## tetragonal thallium indium ditelluride
r²SCAN results
calculated band gap: 0.92 eV
expt.: band gap 0.86 eV (indirect)

## Co₂Ni₂SiGe (#156)
SevenNet-l3i5 (machine-learned potential) results
volume: 11.2 Å³/atom